Calculated properties

## Ni2TaSi2 in I4/mmm
MACE-MPA-0 (machine-learned potential) results
bulk modulus: 166 GPa